HSE06 predicts that the (011) C14H12CdN8S2 surface (P-1) (terminated by S (out of CS), with C (out of CH), N (out of HN), Cd, HN, CH, H, CS and H beneath, from the bulk band edges) has a CBM depth below vacuum of 4.2 eV. HSE06 gives the (01-12) surface of α-quartz-type GaAsO4 (P3121) (ending in O over O, from the bulk band edges) an ionization energy of 9.6 eV. r2SCAN+rVV10 gives the (010) surface of C10H18Cu2N4O10 (P-1) (ending in half a plane of H over O, 2 H, half a plane of H and NO, from the bulk band edges) an ionization energy of 4.9 eV. r2SCAN with HSE06 band edges gives F on O's site in BaTeO3 (P21/m) (site 2e at 0.85 0.25 0.89, in the growth that favours it most) a formation energy (charge +1, Fermi level at VBM) of -1.42 eV and a formation energy (charge -1, Fermi level at VBM) of 4.36 eV. r2SCAN+rVV10 predicts that the (001) surface of Y5BiTe5 (C2/m) (ending in Te over YTe and, on the other side, ending in YTe over YTe and YBi) has a γ_avg of 0.78 J m-2 and a mean direction-averaged surface stress (tensile positive) of 0.5 N/m. RPA+ on r2SCAN's orbitals gives Mn hopping between interstitial positions in aluminum nitride (wurtzite, q = +2, unpaired electrons: 5) (remark: this method missed its lab check) a diffusion barrier in the (0 0 1) plane of 1.31 eV. r2SCAN with HSE06 band edges predicts that the point defect S_F in trirutile-type lithium hexafluorogermanate (crystallographic position 8j, x/a = 0.31, y/b = 0.31, z/c = 0.35) (remark: further charges may be stable) has a (0/-) level relative to the valence band maximum of 5.62 eV and a (0/-) level's depth below the conduction band minimum of 3.19 eV. r²SCAN predicts that the (01-11) hexagonal perovskite Ba5Ta4O15 surface (BaO2-terminated, with O beneath and, on the other side, O-terminated, with Ba beneath) has a γ_avg of 1.06 J m-2, a position of filled surface states above the valence band edge of 0.78 eV and a mean direction-averaged surface stress (tensile positive) of 1.4 N/m.